Within DD-r2SCAN, a substitutional Ni impurity at the Al site in aluminum nitride (energetically preferred configuration in each charge state) (remark: not checked against measurements) is found to have a min eig(Pij), elastic dipole tensor, q = -2, EF − E_VBM = 0 (positive for expansion) of -4.1 eV, an intermediate principal value of the elastic dipole tensor (positive = expansive) for charge state -2, Fermi level at the VBM of 15.7 eV and a maximum principal elastic dipole, charge -2, EF − E_VBM = 0 (positive for expansion) of 15.7 eV.
Within GGA-PBEsol, a complex of a substitutional Ni impurity at the Ti site and a Ti vacancy in C54-titanium disilicide (in the lowest-energy configuration along its migration path) (remark: not checked against measurements) is found to have a minimum principal component of the elastic dipole tensor (positive = expansive) of -13.4 eV, an intermediate eigenvalue of the elastic dipole tensor (positive for lattice expansion) of -8.8 eV and a largest principal value of the elastic dipole tensor (positive for lattice expansion) of -4.8 eV.
Within RPBE, a substitutional Mn impurity in alpha-titanium (P6₃/mmc) (remark: the same calculation in PBEsol missed its lab check) is found to have a minimum principal component of the elastic dipole tensor (positive = expansive) of -2.7 eV, an intermediate eigenvalue of the elastic dipole tensor (positive for lattice expansion) of -2.7 eV and a largest principal value of the elastic dipole tensor (positive for lattice expansion) of -2.6 eV.
A complex of a substitutional O impurity at the N site and a N vacancy in beta-silicon nitride (P6₃/m) (in the lowest-energy configuration along its migration path) was studied in GGA-PBEsol (remark: a rival form or path lies close; the pair may not be bound; not checked against measurements), where its min eig(Pij), elastic dipole tensor, q = +2, EF − E_VBM = 0 (positive for expansion) equals -14.1 eV, its intermediate principal value of the elastic dipole tensor (positive = expansive) for charge state +2, Fermi level at the VBM equals -4.6 eV and its maximum principal elastic dipole, charge +2, EF − E_VBM = 0 (positive for expansion) equals 7.4 eV.
Within GGA-PBEsol, Ag at an interstitial site in beta-gallium oxide (in the lowest-energy configuration along its migration path) (remark: not checked against measurements) is found to have a min eig(Pij), elastic dipole tensor, q = +1, EF − E_VBM = 0 (positive for expansion) of 12.6 eV, an intermediate principal value of the elastic dipole tensor (positive = expansive) for charge state +1, Fermi level at the VBM of 16.3 eV and a maximum principal elastic dipole, charge +1, EF − E_VBM = 0 (positive for expansion) of 22.6 eV.
Within HSE06 hybrid DFT, a vacancy of Zr next to interstitial H in ZrSiO4 (I41/amd) (in its lowest form at each charge) (remark: not checked against measurements) is found to have a min eig(Pij), elastic dipole tensor, q = -1, EF − E_VBM = 0 (positive for expansion) of -0.5 eV, an intermediate principal value of the elastic dipole tensor (positive = expansive) for charge state -1, Fermi level at the VBM of 10.6 eV and a maximum principal elastic dipole, charge -1, EF − E_VBM = 0 (positive for expansion) of 15.0 eV.
Cl on O's site in monoclinic ZrO2 (P21/c) (in its lowest form at each charge) was studied in r2SCAN meta-GGA (remark: not checked against measurements), where its min eig(Pij), elastic dipole tensor, q = -1, EF − E_VBM = 0 (positive for expansion) equals 1.9 eV, its intermediate principal value of the elastic dipole tensor (positive = expansive) for charge state -1, Fermi level at the VBM equals 9.1 eV and its maximum principal elastic dipole, charge -1, EF − E_VBM = 0 (positive for expansion) equals 21.2 eV.
A substitutional W impurity at the Hf site in ordered Hf₀.₅Zr₀.₅O₂ (Pc) (atomically ordered alloy, global-minimum geometry for each charge state q) was studied in r2SCAN meta-GGA (remark: not checked against measurements), where its min eig(Pij), elastic dipole tensor, q = +2, EF − E_VBM = 0 (positive for expansion) equals -10.0 eV, its intermediate principal value of the elastic dipole tensor (positive = expansive) for charge state +2, Fermi level at the VBM equals -7.1 eV and its maximum principal elastic dipole, charge +2, EF − E_VBM = 0 (positive for expansion) equals 0.8 eV.
Within HSE06 hybrid DFT, a complex of a substitutional B impurity at the Ga site and a Ga vacancy in gallium nitride (in the lowest-energy configuration along its migration path) (remark: a rival form or path lies close; not checked against measurements) is found to have a min eig(Pij), elastic dipole tensor, q = -3, EF − E_VBM = 0 (positive for expansion) of -14.8 eV, an intermediate principal value of the elastic dipole tensor (positive = expansive) for charge state -3, Fermi level at the VBM of -8.2 eV and a maximum principal elastic dipole, charge -3, EF − E_VBM = 0 (positive for expansion) of -7.4 eV.
He at an interstitial site in rhodium (in the lowest-energy configuration along its migration path) was studied in RPBE (remark: the same calculation in PBEsol missed its lab check), where its minimum principal component of the elastic dipole tensor (positive = expansive) equals 9.7 eV, its intermediate eigenvalue of the elastic dipole tensor (positive for lattice expansion) equals 13.6 eV and its largest principal value of the elastic dipole tensor (positive for lattice expansion) equals 13.6 eV.
Re on Co's site in fluorite-type CoSi2 (Fm-3m) was studied in GGA-PBEsol (remark: not checked against measurements), where its minimum principal component of the elastic dipole tensor (positive = expansive) equals 6.3 eV, its intermediate eigenvalue of the elastic dipole tensor (positive for lattice expansion) equals 13.6 eV and its largest principal value of the elastic dipole tensor (positive for lattice expansion) equals 14.8 eV.
Within DD-r2SCAN, a complex of a Ge vacancy and H at an interstitial site in rutile germanium dioxide (energetically preferred configuration in each charge state) (remark: not checked against measurements) is found to have a min eig(Pij), elastic dipole tensor, q = -3, EF − E_VBM = 0 (positive for expansion) of 4.0 eV, an intermediate principal value of the elastic dipole tensor (positive = expansive) for charge state -3, Fermi level at the VBM of 13.2 eV and a maximum principal elastic dipole, charge -3, EF − E_VBM = 0 (positive for expansion) of 14.7 eV.
Al at an interstitial site in gallium phosphide (in the lowest-energy configuration along its migration path) was studied in GGA-PBEsol (remark: a rival form or path lies close; not checked against measurements), where its min eig(Pij), elastic dipole tensor, q = +1, EF − E_VBM = 0 (positive for expansion) equals 8.6 eV, its intermediate principal value of the elastic dipole tensor (positive = expansive) for charge state +1, Fermi level at the VBM equals 10.4 eV and its maximum principal elastic dipole, charge +1, EF − E_VBM = 0 (positive for expansion) equals 10.4 eV.
Within HSE06 hybrid DFT, Al on Ti's site next to interstitial H in anatase TiO2 (I41/amd) (in its lowest form at each charge) (remark: not checked against measurements) is found to have a P_min (q = 0), lowest principal value of the elastic dipole tensor Pij (P > 0 for expansion) of -2.6 eV, a second-largest principal component of the elastic dipole tensor for charge state 0 (positive if the defect expands the lattice) of -1.7 eV and a P1 in the 0 charge state (elastic dipole principal values ordered P1 ≥ P2 ≥ P3, positive for dilatation of the crystal) of -0.5 eV.
Within HSE06 hybrid DFT, a substitutional Cd impurity at the Al site in alpha-alumina (energetically preferred configuration in each charge state) (remark: the supercell may bias an open shell's anisotropy; not checked against measurements) is found to have a P_min (q = 0), lowest principal value of the elastic dipole tensor Pij (P > 0 for expansion) of 14.2 eV, a second-largest principal component of the elastic dipole tensor for charge state 0 (positive if the defect expands the lattice) of 18.3 eV and a P1 in the 0 charge state (elastic dipole principal values ordered P1 ≥ P2 ≥ P3, positive for dilatation of the crystal) of 20.8 eV.
H at an interstitial site in gallium arsenide (in the lowest-energy configuration along its migration path) was studied in r2SCAN meta-GGA (remark: this method missed its lab check), where its min eig(Pij), elastic dipole tensor, q = +1, EF − E_VBM = 0 (positive for expansion) equals 4.6 eV, its intermediate principal value of the elastic dipole tensor (positive = expansive) for charge state +1, Fermi level at the VBM equals 4.6 eV and its maximum principal elastic dipole, charge +1, EF − E_VBM = 0 (positive for expansion) equals 8.5 eV.